Calculated properties

Q: What does HSE06 give for In4Si3GeO14 in R-3m?
A: The computed band gap is 3.52 eV.